Computed values

[r2SCAN+rVV10] BaAgScTe2Se in No. 63: valence-band separation Ev1 − Ev2 = 0.10 eV
[DFT (r2SCAN)] Ag3GaS3 in No. 14: valence-band separation Ev1 − Ev2 = 0.20 eV
[r2SCAN+rVV10] K4Sr2SiP4 in No. 9: valence-band separation Ev1 − Ev2 = 0.01 eV
[DFT (r2SCAN)] weberite-type Na2MgGaF7: valence-band separation Ev1 − Ev2 = 0.00 eV
[r2SCAN+rVV10] C7H4BrNO3 in No. 14: valence-band separation Ev1 − Ev2 = 0.00 eV
[r2SCAN+rVV10] Rb2TlRhCl6 in Fm-3m: valence-band separation Ev1 − Ev2 = 0.00 eV
[DFT (r2SCAN)] CsPb(BF4)3 in Cm: valence-band separation Ev1 − Ev2 = 0.24 eV
[r2SCAN+rVV10] WMo2S6 in No. 187: valence-band separation Ev1 − Ev2 = 0.25 eV
[r2SCAN+rVV10] Zr3Sn2Se8 in No. 12: valence-band separation Ev1 − Ev2 = 0.55 eV
[r2SCAN+rVV10] BaAuP in No. 198: valence-band separation Ev1 − Ev2 = 0.00 eV
[DFT (r2SCAN)] LaGa2AlS6 in No. 15: valence-band separation Ev1 − Ev2 = 0.19 eV
[DFT (r2SCAN)] Rb3Nd(BO3)2 in No. 164: valence-band separation Ev1 − Ev2 = 0.16 eV
[r2SCAN+rVV10] I-Cu2WS4 in I-42m: valence-band separation Ev1 − Ev2 = 0.01 eV
[r2SCAN+rVV10] MgSb2H4F16 in No. 2: valence-band separation Ev1 − Ev2 = 0.00 eV
[r2SCAN+rVV10] Rb2SiS3 in No. 12: valence-band separation Ev1 − Ev2 = 0.00 eV
[r2SCAN+rVV10] Fr2AcAgCl6 in No. 225: valence-band separation Ev1 − Ev2 = 0.00 eV
[r2SCAN+rVV10] C16H12N2O6Zn in No. 2: valence-band separation Ev1 − Ev2 = 0.07 eV
[DFT (r2SCAN)] Zn2B2O5 in No. 2: valence-band separation Ev1 − Ev2 = 0.00 eV
[r2SCAN+rVV10] Rb5IBr4 in No. 71: valence-band separation Ev1 − Ev2 = 0.00 eV
[DFT (r2SCAN)] KNaTa2O6 in No. 123: valence-band separation Ev1 − Ev2 = 0.00 eV
[r2SCAN+rVV10] GeN4H10F6 in No. 14: valence-band separation Ev1 − Ev2 = 0.00 eV
[r2SCAN+rVV10] Ba3Sb4O in No. 14: valence-band separation Ev1 − Ev2 = 0.00 eV
[DFT (r2SCAN)] Ba2SrZn3F12 in No. 166: valence-band separation Ev1 − Ev2 = 0.19 eV
[r2SCAN+rVV10] Zn3PCl3 in No. 6: valence-band separation Ev1 − Ev2 = 0.76 eV